First-principles data

Within PET-OMAD-S (machine-learned potential), a neutral Ti vacancy in Ti2Rh9Cu (P4/mmm) (48-atom cell, from the pure elements) is found to have a defect formation enthalpy ΔHf of 4.80 eV.